Computed values

fluorite cadmium difluoride [Fm-3m, #225] by r2SCAN -> rms vibrational amplitude of cadmium along a single axis at T = 0 K 0.037 Å, rms vibrational amplitude of fluorine along a single axis at T = 0 K 0.062 Å